CHCCHCO* → CHCCHC* + O* on Rh(111) was studied in rev-vdW-DF2 (remark: not checked against measurements), where its ΔE_rxn (species adsorbed separately) equals 0.13 eV.

Within PBEsol on r2SCAN+rVV10 geometries, Ba-substituted perovskite SrHfO3 (2 Ba on Sr sites per 8 formula units) (one quasi-random supercell, stress: none, space group: P21/m, pseudocubic axes: a ≤ b ≤ c) (remark: not checked against measurements) is found to have a mean Hf Born charge Z* parallel to a of 5.76 e, an average Born effective charge of Hf along the b axis of 5.73 e, a site-averaged BEC of Hf along c of 5.78 e, a mean O Born charge Z* parallel to a of -2.76 e, an average Born effective charge of O along the b axis of -2.76 e and a site-averaged BEC of O along c of -2.81 e.

Within HISS, an As-for-O substitution in beta-gallium sesquioxide [C2/m] (3-fold Ga-coordinated O site, mean distance 1.91 Å, total magnetic moment 0 μB for q = +1 and 1 μB for q = 0, metastable configuration for q = +1) (remark: a lower electronic state was found; one charge is never the lowest (negative U); one vibration describes it poorly; other motions may carry the capture; the host also self-traps holes; from an extrapolated curve; such barriers missed their lab check, and real ones can be far lower) is found to have a ΔE_b for h⁺ capture (Marcus), initial charge state 0 of 0.19 eV.

A Ga atom (bonded to 4 O; 3.43 Å from the defect) at an O vacancy (charge +2; the missing O was bonded to 2 In and 2 Ga; nearest metals Ga at 2.2 Å, In at 2.6 Å, In at 2.7 Å, Ga at 2.7 Å and Ga at 3.4 Å) in indium gallium oxide (amorphous, 2 In per 1 Ga) was studied in LAK on r2SCAN geometries (remark: such values missed their lab check; a learned potential made the glass), where its ⁷¹Ga quadrupolar coupling constant C_Q equals 13.5 MHz.

Within r2SCAN, Si-terminated C40 NbSi2(10-10) with a flat, clean surface (cut with its top layer 0.66 Å above the next (Si) layer, termination variant 1, primitive surface cell) is found to have a Δd_12 of -29.3 %.

Within DD-r2SCAN, a Nb-for-Si substitution in beta-trisilicon tetranitride (total spin moment of 1 μB in the -2 charge state and 0 μB in the -3 charge state) (remark: one charge is never the lowest (negative U); such values missed their lab check) is found to have a Franck–Condon energy E_FC in final charge state -2, from the ground-state geometry of initial charge state -3 of 2.09 eV and a Franck–Condon energy E_FC in final charge state -3, from the ground-state geometry of initial charge state -2 of 1.02 eV.

Within rev-vdW-DF2, the reaction cyclo[CH2CH2CH2CH2CH2CH2CHCH]* → cyclo[CH2CH2CH2CHCH2CH2CHCH]* + H* on Al-terminated θ-CuAl2(001) (remark: this method missed its lab check) is found to have a forward barrier E_a,fwd, referenced to the adsorbed reactant of 1.88 eV and an E_a,app (from the gas-phase reactant) of 0.68 eV.

The reaction Mo(C6H6)(C6H6·H)* + H2 → Mo(C6H6·H)(H2)* + C6H6 (with further changes of bonds, with the co-reactant's H-H bond parted) on amorphous SiO2 with 4.1 OH per nm², carrying the product of O-H* + Mo(C6H6)2 → O-Mo(C6H6)(C6H6·H)* (1.45 nm² surface unit cell) was studied in ωB97M-V//r2SCAN+rVV10 (remark: not checked against measurements; a lower path may exist; from a constrained structure, not a true saddle; one patch of a glass that a learned potential made; the precursor's own reaction is doubtful; the slab has a lower form), where its energy barrier with respect to the adsorbed state equals 1.26 eV and its E_TS − E(separated reactants) equals 1.16 eV.